DFT results

We ran PBEsol on the (101) surface of Ca3Al2O6 in I4/mmm (3.6 Å film) and found that its surface energy is 1.0 J/m2.

We ran HSE06 on a substitutional boron impurity at the zinc site in zinc gallate spinel (site fraction 1/8) and found that its calculated widest gap near the Fermi level is 4.123 eV and its calculated gap between filled and empty levels is 0.000 eV.